Calculations on NdPt2Si2 (P4/nmm) with r2SCAN yield a hyperbolic bandwidth of 0.00 eV and an average imaginary part of the interband relative permittivity (800–2500 nm) of 26.
Calculations on NiAgIn (Cmcm) with r2SCAN yield a hyperbolic bandwidth of 0.00 eV and an average imaginary part of the interband relative permittivity (800–2500 nm) of 15.
With r2SCAN, we obtain for SrMg5Ni2 (Immm) a hyperbolic bandwidth of 0.00 eV and an average imaginary part of the interband relative permittivity (800–2500 nm) of 35.
With r2SCAN, we obtain for Ca2Pt4InGe3 (P-4m2) a hyperbolic bandwidth of 0.00 eV and an average imaginary part of the interband relative permittivity (800–2500 nm) of 40.
Calculations on Mg2AgAuGa (P21/m) with r2SCAN yield a hyperbolic bandwidth of 0.00 eV and an average imaginary part of the interband relative permittivity (800–2500 nm) of 52.
Calculations on Hf2IrN2 (I4/mmm) with r2SCAN yield a hyperbolic bandwidth of 0.76 eV and an average imaginary part of the interband relative permittivity (800–2500 nm) of 2.6.
With r2SCAN+rVV10, we obtain for PdInBi (Cmcm) a hyperbolic bandwidth of 0.00 eV and an average imaginary part of the interband relative permittivity (800–2500 nm) of 33.
With r2SCAN, we obtain for Sc6PdAu5 (Cmmm) a hyperbolic bandwidth of 0.00 eV and an average imaginary part of the interband relative permittivity (800–2500 nm) of 18.
With r2SCAN, we obtain for Ni2PtGa (P4/mmm) a hyperbolic bandwidth of 0.00 eV and an average imaginary part of the interband relative permittivity (800–2500 nm) of 49.
Calculations on Y2GaSnGe (Pmmn) with r2SCAN yield a hyperbolic bandwidth of 0.00 eV and an average imaginary part of the interband relative permittivity (800–2500 nm) of 30.
With r2SCAN, we obtain for CuZn5Ga (C2/c) a hyperbolic bandwidth of 0.00 eV and an average imaginary part of the interband relative permittivity (800–2500 nm) of 61.
Calculations on ScAu4Zn3 (P4/mmm) with r2SCAN yield a hyperbolic bandwidth of 0.00 eV and an average imaginary part of the interband relative permittivity (800–2500 nm) of 37.
With r2SCAN, we obtain for BaPt2InGa (P4/nmm) a hyperbolic bandwidth of 0.00 eV and an average imaginary part of the interband relative permittivity (800–2500 nm) of 34.
Calculations on Sc2Au3In (P-3m1) with r2SCAN yield a hyperbolic bandwidth of 0.00 eV and an average imaginary part of the interband relative permittivity (800–2500 nm) of 42.
With r2SCAN, we obtain for Cu2PdSe4 (Imma) a hyperbolic bandwidth of 0.00 eV and an average imaginary part of the interband relative permittivity (800–2500 nm) of 33.
With r2SCAN, we obtain for Sr2AuIn2 (C2/m) a hyperbolic bandwidth of 0.00 eV and an average imaginary part of the interband relative permittivity (800–2500 nm) of 29.